First-principles data

PBEsol run on Fe2PtNi in Pmmm finished: atomic volume = 12.3 Å^3/atom
MACE-MPA-0+D3(BJ) (machine-learned potential) run on Sc2InGaO6 in R3 (remark: without LO-TO splitting) finished: highest-frequency Γ mode without LO–TO splitting = 631 cm⁻¹
PBEsol run on NiCuIn in P3m1, at p = 5 GPa finished: DOS near E_F (about ±0.4 eV) = 0.489 states/eV per atom
PET-OMAD-S (machine-learned potential) run on CdZnSe2 in P3m1 finished: C44 = 17.46 GPa, Poisson's ratio (Voigt–Reuss–Hill average) = 0.341, polycrystalline longitudinal sound velocity = 3.839 km/s, S-wave velocity of the polycrystalline material = 1.886 km/s, elastic Debye temperature θ_D = 215.1 K